Computed values

orthorhombic Mn₂Fe₂Co₃ (Imm2, no. 44) was studied in PBEsol+DMFT, where its largest persistent d-electron local moment in the paramagnet equals 0.779 Bohr magnetons, its max. d-shell μ_inst equals 2.200 Bohr magnetons and its effective mass enhancement equals 1.868.